Computed values

DFT-r2SCAN gives the (021) surface of Li5BO4 (space group Pmmn) an IP of 3.51 eV.

DFT-r2SCAN predicts that K₂Se₂O₇(001) surface (space group C2, no. 5) has an IP of 6.65 eV.

DFT-r2SCAN predicts that Mn₂CrTe₃(100) surface (space group Ibam, no. 72) has an IP of 5.25 eV.

r2SCAN+U+rVV10 predicts that Fr₄MnCl₆(112̄0) surface (space group R3̄c, no. 167) (no spin) has an IP of 5.06 eV.